DFT results

- CaMg3Hf4Co6 (Pm, No. 6): HSE06 hybrid DFT formation energy 0.26 eV/atom
- NbNO2F6 (C2/m, No. 12), at 1.5 GPa: HSE06+D3(BJ) calculated smallest valence-to-conduction band gap at the same k-point 6.057 eV
- Ti2ZrSe5Te (P3m1, No. 156), +3% biaxial strain in the (0001) plane, other dimensions held: DFT-LDA calculated band gap 0.00 eV
- CaMgAl4 (F-43m, No. 216): r2SCAN meta-GGA cell volume per atom 19.9 Å³ per atom